r2SCAN+rVV10 run on single Pt adatom on hydroxylated monoclinic HfO2(-111), with 2.3 terminal OH and 2.3 bridging OH per nm², unreacted with the surface (remark: this method missed its lab check) finished: binding energy relative to the free atom (positive = bound) = 3.88 eV
r2SCAN+rVV10 run on a single In adatom on bare RuAl(110), unreacted with the surface (remark: this method missed its lab check; the program warned about an electronic state; the slab's magnetism may be an artefact) finished: binding energy relative to the free atom (positive = bound) = 3.52 eV
RPBE run on Bi adatom on Pt(111), unreacted with the surface (remark: the same calculation in r2SCAN+rVV10 missed its lab check) finished: binding energy relative to the free atom (positive = bound) = 3.85 eV
r2SCAN+rVV10 run on a single Mn adatom on Al(111), unreacted with the surface (remark: this method missed its lab check) finished: binding energy relative to the free atom (positive = bound) = 2.14 eV
r2SCAN+rVV10 run on individual Co adatom on the (2×1) reconstruction of Ge(100) with all dimer atoms singly H-terminated, including any reaction with the surface (remark: this method missed its lab check; an atom lies within the surface; it reacts with the surface, and a lower structure may well be missing) finished: binding energy relative to the free atom (positive = bound) = 2.66 eV
HSE06+D3(BJ)//r2SCAN+rVV10 run on Ti/β-Si₃N₄(0001) (single adatom, clean surface), including any reaction with the surface (remark: the same calculation in r2SCAN+rVV10 missed its lab check; it reacts with the surface, and a lower structure may well be missing; the surface is metastable, as it has a lower form) finished: binding energy relative to the free atom (positive = bound) = 6.93 eV
rev-vdW-DF2 run on a single Mg adatom on hydroxylated α-Al2O3(0001), with 15.3 bridging OH per nm², unreacted with the surface (remark: the same calculation in r2SCAN+rVV10 missed its lab check) finished: binding energy relative to the free atom (positive = bound) = 0.41 eV
DFT-PBEsol run on single Co adatom on bare hexagonal La2O3(0001), unreacted with the surface (remark: the same calculation in r2SCAN+rVV10 missed its lab check) finished: binding energy relative to the free atom (positive = bound) = 1.73 eV
r2SCAN+rVV10 run on Ti adatom on Ag(111), unreacted with the surface (remark: this method missed its lab check) finished: binding energy relative to the free atom (positive = bound) = 2.55 eV
DFT-PBEsol run on a single Bi adatom on bare rutile TiO2(110), unreacted with the surface (remark: the same calculation in r2SCAN+rVV10 missed its lab check; depends on the slab's thickness) finished: binding energy relative to the free atom (positive = bound) = 1.04 eV
RPBE run on Sn adatom on Rh(111), unreacted with the surface (remark: the same calculation in r2SCAN+rVV10 missed its lab check) finished: binding energy relative to the free atom (positive = bound) = 4.07 eV
rev-vdW-DF2 run on single Co adatom on α-cristobalite SiO₂(101) with 4.9 Cl per nm², unreacted with the surface (remark: the same calculation in r2SCAN+rVV10 missed its lab check; an atom lies within the surface; rests on an intact structure that is metastable against reacting with the surface) finished: binding energy relative to the free atom (positive = bound) = 1.03 eV